Formula; Space group; System; Functional; IP [eV]
TeSe2; C2/m, no. 12; nanosheet, 2-layer slab; r2SCAN+rVV10; 5.24